Simulation summary

Calculations on Au on Si's site next to Sb on Si's site in diamond cubic Si [Fd-3m] (charge -1, spin 1/2, about Cs symmetry, nucleus: Si with 4 Si at 2.32 to 2.36 Å, 3.84 Å from the atom with the most spin, mean of 2 alike) with hybrid DFT (HSE06) (remark: the isotropic part lacks core polarization) yield a Si-29 contact hyperfine constant of -18.3 MHz and an A_dip(²⁹Si) (A∥ = A_iso + 2A_dip) of -2.47 MHz.

With hybrid DFT (HSE06), we obtain for the O_C–Al_Si pair in 4H-CSi [P63mc] (4H polytype, charge 0, spin 1/2, on the hexagonal site of C and the quasi-cubic site of Si, about C1 symmetry, nucleus: Si with 4 C at 1.87 to 1.89 Å, 2.9 Å from the atom with the most spin, the 3rd highest in isotropic coupling's size of 3 such) (remark: the isotropic part lacks core polarization) a Si-29 contact hyperfine constant of -30.0 MHz and an A_dip(²⁹Si) (A∥ = A_iso + 2A_dip) of -2.27 MHz.

Calculations on the point defect Ag_Si in β-N4Si3 (charge -1, spin 1, about Cs symmetry, nucleus: Si with 4 N at 1.67 to 1.74 Å, 3.2 Å from the atom with the most spin) with DD-PBE0 on HSE06 geometries (remark: the isotropic part lacks core polarization) yield a Si-29 contact hyperfine constant of 5.68 MHz and an A_dip(²⁹Si) (A∥ = A_iso + 2A_dip) of -0.99 MHz.

With DD-PBE0 on HSE06 geometries, we obtain for the Na_i–Hf_Si pair in α-quartz O2Si [P3221] (charge 0, spin 1/2, about C1 symmetry, nucleus: Si with 4 O at 1.58 to 1.64 Å, 3.52 Å from the atom with the most spin) (remark: this charge is never the stable one; the isotropic part lacks core polarization) a Si-29 contact hyperfine constant of -5.18 MHz and an A_dip(²⁹Si) (A∥ = A_iso + 2A_dip) of -0.71 MHz.

With hybrid DFT (HSE06), we obtain for the point defect Sn_Hf in HfO4Si [I41/amd] (charge +1, spin 1/2, about C1 symmetry, nucleus: Si with 4 O at 1.61 to 1.66 Å, 2.94 Å from the atom with the most spin) (remark: the isotropic part lacks core polarization) a Si-29 contact hyperfine constant of 12.4 MHz and an A_dip(²⁹Si) (A∥ = A_iso + 2A_dip) of -0.55 MHz.